Simulation summary

[ωB97M-V//ωB97X-D3(BJ)] gaseous CrCl3, name: chromium trichloride: contribution of chromium 3d atomic orbitals to the molecular orbital holding the excess electron in the relaxed anion = 59 %, contribution of chlorine 3p atomic orbitals to the molecular orbital holding the excess electron in the relaxed anion = 37 %, rms radius of the added electron's orbital at the anion equilibrium geometry = 1.6 Å
[ωB97M-V//ωB97X-D3(BJ)] gaseous CrCl2, name: chromium dichloride: contribution of chromium 3d atomic orbitals to the molecular orbital holding the excess electron in the relaxed anion = 60 %, contribution of chromium 4s atomic orbitals to the molecular orbital holding the excess electron in the relaxed anion = 37 %, rms radius of the added electron's orbital at the anion equilibrium geometry = 1.5 Å
[ωB97M-V//ωB97X-D3(BJ)] gaseous CrOF4, name: tetrafluorooxochromium: contribution of chromium 3d atomic orbitals to the molecular orbital holding the excess electron in the relaxed anion = 65 %, contribution of fluorine 2p atomic orbitals to the molecular orbital holding the excess electron in the relaxed anion = 28 %, fraction of the relaxed anion's excess-electron orbital outside the occupied free-atom shells = 7 %, rms radius of the added electron's orbital at the anion equilibrium geometry = 1.1 Å